amorphous oxide with a metal composition of In:Ga:Zn = 3:1:1, nearest metal to an H on metal at interstitial H (charge -1) | r²SCAN ΔSCF (remark: not checked against measurements; a learned potential made the glass; without the cell's charged background, about 0.2 eV higher per unit of positive charge; some sites include a lasting rearrangement of the glass; most sites probably have a lower form) | Zn 2p core-level shift (CLS) averaged over 4 Zn sites and referenced to the mean Zn binding energy in the defect-free film 0.10 eV | ΔEB(Zn 2p) relative to the Zn average in the defect-free film (minimum of 4 Zn sites) -0.18 eV | maximum ΔEB(Zn 2p) over 4 Zn-occupied sites, referenced to the mean for Zn in the defect-free film 0.37 eV
wurtzite GaN alloyed with Mg and Hf at 12.5% and 12.5% of the cation sites, respectively, fully relaxed, single Ga36Mg6Hf6N48 SQS | HSE06 hybrid DFT (remark: not checked against measurements) | ε⊥^S (static, E ⊥ c) 9.76 | static k value along c at fixed strain 12.07
alpha-alumina in R-3c, zinc incorporated on the aluminum sublattice (ZnAl), -1 charge state, 1 × 10²⁰ defects per cm³, excluding scattering by free carriers, isotropic average | PBEsol (partly with r²SCAN force constants) + T-matrix and Boltzmann transport (remark: the same calculation in r2SCAN missed its lab check on dopants that give free carriers; the defect's scattering is probably a little low) | lattice thermal conductivity reduction at 300 K 20 % | additional thermal resistivity at 300 K 6.7 m K/kW
adsorbate-free Cu(100) surface, ordered monolayer of the phosphonic acid C4H11O3P (R-PO(OH)2 → RPO3* + H2, R = butyl), packing density 3.94 molecules/nm², 1 per supercell | rev-vdW-DF2 | number of gauche torsions along the tails, Ng 0 per cell | ⟨N_bonds⟩ (molecule–surface) 4 per molecule | mean bond length between adsorbate O and surface Cu 1.97 Å
Mn at the Σ3 (111)[1-10] symmetric tilt grain boundary in bcc Mo, one solute atom per 0.69 nm² | RPBE (remark: the same calculation in r2SCAN missed its lab check) | segregation energy at the most stable site, relative to a substitutional site in bulk Mo (negative = favorable segregation) -0.83 eV
yttrium-doped TiO2 anatase (2 Y in place of titanium and 1 vacant oxygen site in 8 formula units), lowest-energy configuration in the search, zero-stress geometry, symmetry P1, a ≤ b along the parent anatase axes, single-domain crystal at constant strain, 0 K | r²SCAN+rVV10 with PBEsol's Born charges and ε∞ (remark: this method missed its lab check; the anatase cell is probably only metastable; the anatase cell is partly reconstructed) | smallest principal static dielectric constant εs,min 15.2 | middle principal value of the diagonalised static permittivity tensor 22.1 | max. principal static k-value 25.3
CH4 adsorbed on amorphous HfO2 with 6.7 F per nm², coverage 0.84 per nm², intact | r²SCAN+rVV10 (remark: one small patch, and a learned potential made the glass; the surface is metastable, as it has a lower form) | q_ads (Bader, net) 0.01 e | vacuum level shift upon adsorption -0.15 eV
the aqueous cleavage of the Si-C bond of Si(OH)3-CH2Cl (a cluster model of a low-k film, as made or after a plasma) by water, 3 further explicit waters, in pure water, associative path | r²SCAN-D4/SMD//B3LYP-D4 (remark: this method missed its lab check) | ΔG‡(25 °C, largest rise from reactants or any earlier minimum) 155.4 kJ/mol | common logarithm of the transition-state theory (TST) rate per bond per second in pure water at 25 °C -14.4